[optB86b-vdW] rhombohedral carbon (C) (R3̄m, no. 166), freestanding sheet, 4L: frequency of the lowest Γ-point optical mode (negative values denote imaginary frequencies) = -30.72 cm^-1